Computed values

With r2SCAN, we obtain for Sr2MnPd3As4 (P-4m2) an electric field gradient Vzz at Sr of 0.92 ×10²¹ V/m², an asymmetry parameter of the electric field gradient at Sr of 0.67, a magnitude of the Sr quadrupole coupling constant of 6.77 MHz, a highest ν_NQR(Sr) of 1.09 MHz, an electric field gradient Vzz at Mn of 1.37 ×10²¹ V/m² and an asymmetry parameter of the electric field gradient at Mn of 0.00.

With r2SCAN, we obtain for orthorhombic CoNiSc2 (Amm2) an electric field gradient Vzz at Co of 3.37 ×10²¹ V/m², an asymmetry parameter of the electric field gradient at Co of 0.99, a magnitude of the Co quadrupole coupling constant of 34.2 MHz, a highest ν_NQR(Co) of 6.56 MHz, an electric field gradient Vzz at Ni of 2.22 ×10²¹ V/m² and an asymmetry parameter of the electric field gradient at Ni of 0.16.